First-principles data

Ga4La3Si4 (C2/m) by DFT (r2SCAN) -> minimum Ga–Si interatomic distance 2.43 Å, Ga–Ga nearest-neighbor distance 2.45 Å, minimum La–Ga interatomic distance 3.21 Å, minimum La–Si interatomic distance 3.25 Å
Ti2ScBa3O8 (P-3m1) by r²SCAN+U -> minimum Ti–O interatomic distance 1.78 Å, minimum Sc–O interatomic distance 2.14 Å, minimum Ba–O interatomic distance 2.47 Å
Sn2SeBrCl (P2/c) by r²SCAN+rVV10 -> minimum Sn–Cl interatomic distance 2.63 Å, minimum Sn–Se interatomic distance 2.74 Å, minimum Sn–Br interatomic distance 3.15 Å
AgNi2Y5 (I4/mcm) by DFT (r2SCAN) -> Ni–Ni nearest-neighbor distance 2.73 Å, minimum Y–Ni interatomic distance 2.85 Å, minimum Y–Ag interatomic distance 3.24 Å